DFT results

Compound & System & Theory & Remark & net charge on N from ground-state IAO population analysis [e] \\
\hline
SiO$_2$ with an underlying Si$_3$N$_4$ layer & N atom (bonded to 3 Si at 1.68 to 1.75 Å; 2.7 Å from the defect's centre; 1.4 Å into the amorphous Si3N4 from the interface) at an N dangling bond (backed by two Si) with Se in place of the N (charge -2; 3.7 Å into the amorphous Si3N4 from the interface) in a stack & hybrid DFT (HSE06) & one small model of the interface; atoms move off their sites & -1.13 \\
slab of GaN with Si$_3$N$_4$-covered polar faces & N atom (bonded to 3 Si at 1.75 to 1.95 Å; 2.4 Å from the defect's centre; 3.6 Å into the amorphous Si3N4 from the interface at the N face (000-1) of GaN) at interstitial H (charge +1; 1.9 Å into the amorphous Si3N4 from the interface at the N face (000-1) of GaN) in a stack & hybrid DFT (HSE06) & one small model of the interface & -1.04 \\
slab of Al$_{0.25}$Ga$_{0.75}$N with Si$_3$N$_4$-covered polar faces & N atom (bonded to 2 Si at 1.60 to 1.64 Å with an angle of 131°; 1.8 Å from the defect's centre; 3.7 Å into the amorphous Si3N4 from the interface at the N face (000-1) of Al0.25Ga0.75N) at an N vacancy (charge -1; 2.3 Å into the amorphous Si3N4 from the interface at the N face (000-1) of Al0.25Ga0.75N) in a stack & hybrid DFT (HSE06) & one small model of the interface; includes a wider rearrangement of the stack; a bond of the stack has broken; a lower structure may be missing & -1.18 \\
pseudomorphic Al0.25Ga0.75N on GaN(0001) & N atom (bonded to 1 H at 1.01 Å, 1 Al at 1.91 Å and 2 Ga at 1.97 Å; bonded to the added H; 1.3 Å into the Al0.25Ga0.75N from the interface at the N face (000-1) of GaN) at interstitial H (charge +1; 2.3 Å into the Al0.25Ga0.75N from the interface at the N face (000-1) of GaN) in a stack & hybrid DFT (HSE06) & one small model of the interface; the alloy is an ordered stand-in & -0.84 \\